Simulation summary

DFT (PBE) run on Ga2AlN3 (Cm), -3% biaxial strain in the (100) plane finished: average electron effective mass = 0.22 m_e